Computed values

ordered Mg₀.₂₅Zn₀.₇₅O [Cm]
functional: derived from AMSET without the carriers' screening of phonons (r²SCAN's bands fitted to HSE06's, with spin-orbit coupling), and from the phonons' Boltzmann equation (r²SCAN+rVV10)
maximum p-type thermoelectric figure of merit at 900 K (κL scaled from 300 K): 0.071

nickel rhodium germanide NiRhGe [Pnma]
functional: r²SCAN+rVV10
cell volume per atom: 13 Å3/atom

Nb₂SnC MAX phase [P6₃/mmc]
functional: DFT-r2SCAN
middle principal plasma frequency normalised by the highest: 1
planar-surface αs: 40 %
visible light transmittance of a film 200 nm thick: 0.00 %
negative of the ratio of the real to the imaginary part of the permittivity at 555 nm: 0.00
R(555 nm): 44 %
reflectance difference between polarizations at 555 nm: 20 points

LaCuOS [P4/nmm]
functional: the Bethe-Salpeter equation for an X-ray absorption spectrum (on r²SCAN's bands)
σ_abs at the first S K-edge XAS peak (BSE): 0.24 Mb

γ-LiBO₂ (110)
functional: r²SCAN+rVV10
surface energy: 1.1 J m-2

CrAl₃ intermetallic [Pm-3m], (221) surface
functional: DFT-r2SCAN
surface energy: 1.4 J m-2

Cd(SH)I [P6₃mc]
functional: r²SCAN+rVV10
net magnetization: 0.0 μB/atom

TlAs₃O₈ [C2/c]
functional: DFT-HSE06
cell volume per atom: 15 Å3/atom

wolframite-type ScTaO₄
functional: Boltzmann equation in r²SCAN
fractional contribution of intermode tunnelling to κph at T = 300 K from the phonon Boltzmann equation in r2SCAN: 4.09 %
r2SCAN Boltzmann-transport lattice thermal conductivity anisotropy (highest/lowest direction) at 300 K: 1.76
κ_lat along the lowest-conductivity axis (T = 300 K, BTE, r²SCAN): 6.75 W/(m K)
r2SCAN BTE mode-averaged phonon linewidth normalized by frequency at 300 K: 1.58 %
average lattice thermal conductivity at 300 K from the Boltzmann transport equation with r2SCAN: 9.45 W/(m K)
r²SCAN κl,avg at T = 300 K and grain size d = 20 nm: 4.03 W/(m K)

scandium nickel germanide Sc₂NiGe [P2₁/m]
functional: DFT-PBEsol
bulk modulus K: 102 GPa

titanium indium antimonide Ti₅In₂Sb [I4/mcm], wavelength: 633, thickness: 10
functional: r²SCAN, from the optical spectrum
intraband plasma energy ħω_p: 1.69 eV

Ba2CaC6O6N6 [R-3]
functional: HSE06+D3
formation energy per atom: -1.4 eV atom⁻¹